{"formula": "Cs6AgAu3I2", "sg": "C2", "xc": "DFT (PBEsol)", "harmonic mean of the directional hole effective masses [m₀]": 1.952, "energy of mixing ΔE_mix (reference states: Cs3Au2I and Cs3Ag2I, both in space group C2/c) [meV atom⁻¹]": 0.375}
{"formula": "SrCuAs", "sg": "P63/mmc", "case": "Zn_Cu, 1 of 8 replaced", "xc": "PET-OMAD-S+D3(BJ) (machine-learned potential)", "substitution energy [eV]": 0.09}